Simulation summary

Formula & Space group & System & Functional & Result \\
\hline
HgZn3STe3 & R3m & +1.5% biaxial strain in the (0001) plane & r2SCAN & strain perpendicular to the (0001) plane -0.967 % \\
Sr2NiAg & P63/mmc & - & HSE06 & V/N 34 Å³/atom \\